Simulation summary

Q: What does r²SCAN+rVV10 give for LiMnScS3 in P6322?
A: The ρ is 3.22 g/cc, the energy relative to competing phases is 54 meV/atom and the cohesive energy (E_coh) is 4.76 eV/atom.

Task: estimate the r²SCAN+rVV10 result for Y4As2Te3 in R-3m.
Answer: ρ 5.45 g/cc, energy relative to competing phases 108 meV/atom and cohesive energy (E_coh) 5.09 eV/atom